{"formula": "La2YCd", "sg": "P4/mmm, No. 123", "xc": "GGA-PBEsol", "mean Fermi velocity ⟨vF⟩ [10⁵ m/s]": 2.851, "G_Hill [GPa]": 21.26, "polycrystalline Young's modulus (Hill) [GPa]": 54.54, "second-order elastic constant C11 [GPa]": 66.59, "second-order elastic constant C12 [GPa]": 18.36, "second-order elastic constant C13 [GPa]": 36.11}